DFT results

Compound & Case & Theory & Remark & Result \\
\hline
amorphous InGaZnO4 of low density (4.75 g/cm³) & O atom (bonded to 3 Ga at 1.83 to 1.93 Å), defect-free, quenched sample 3 & HSE06 on r²SCAN geometries & such values missed their lab check; a learned potential made the glass & quadrupole coupling C_Q of ¹⁷O 5.07 MHz \\
reaction of gaseous MoCl4 with 4/3 Si3H8(g) to give solid MoSi2, 2 SiCl2(g) and 16/3 H2(g) & - & ωB97M(2) with measured sublimation enthalpies and rev-vdW-DF2's formation energy of the solid & the same calculation in ωB97M-V missed its lab check & reaction enthalpy at 298 K -2.67 eV \\
wet chemical oxidation of the Ga-As bond in GaAs (cluster model Ga(OH)2(H2O)-AsH2) by aqueous H2O2 & 1 further explicit water, etchant at 1 mol/L, multistep oxidation & ωB97M-V/SMD//B3LYP-D4 & this method missed its lab check; no saddle was found, so a constrained structure stands in for it; includes the metal's uptake of water; the metal may hold too few waters & electronic energy of the second transition state relative to the separated reactants (Ga-As breaks) -277.5 kJ/mol \\
surface decomposition of CH2NH2* to CHNH2* + H* on the Si termination of tetragonal-phase WSi2(112) & - & harmonic transition-state theory on optB88-vdW//rev-vdW-DF2 & the same calculation in rev-vdW-DF2 missed its lab check on barriers; the surface itself rearranges; the barrier may be too low, as DFT didn't follow the whole path & log10 of the backward rate constant in s⁻¹ (300 °C, per site at unit coverages) 4.9 \\
Nb on Si's site in a stack of amorphous SiO2 between Mo(110) electrodes with 1.8 more O per nm² & 2.6 Å from the electrode's outer plane at interface 1, at a site bonded to 4 O, 8.9×10¹³ per cm² & HSE06 & one site in one model; includes a wider rearrangement of the stack; only its sign was checked against measurements & shift of the electron barrier (positive if the effective work function rises) 0.19 eV \\
O-transfer step from adsorbed CCCH2O to the Cu(111) surface, CCCH2O* → CH2CC* + O* & - & rev-vdW-DF2 & this method missed its lab check & activation barrier from the adsorbed reactant 0.80 eV \\
diamond (carbon) & palladium interstitial (Pd_i), in the lowest form on its migration path & r2SCAN & this method missed its lab check & lowest principal value of the elastic dipole (positive if it expands the crystal) (charge 0) 43.4 eV; middle principal value of the elastic dipole (positive if it expands the crystal) (charge 0) 56.2 eV; highest principal value of the elastic dipole (positive if it expands the crystal) (charge 0) 99.5 eV \\
H-covered Ge(110) surface, apart from the reacting sites & reaction SnH3* → SnH* + H2(g) (elimination from an adsorbed fragment; the group's H leaves with one of its own H atoms) at two bonded surface atoms (Ge-SnH3 and Ge-H), 1.36 nm² cell & transition-state theory on ωB97M-V//r²SCAN+rVV10 & not checked against measurements; a higher saddle may lie on the way; the surface rearranged as it relaxed & log10 of the rate constant of crossing the barrier in s⁻¹ (300 °C) -1.2; log10 of the rate constant of crossing the barrier in s⁻¹ (400 °C) 1.0; log10 of the rate constant of crossing the barrier in s⁻¹ (500 °C) 2.5 \\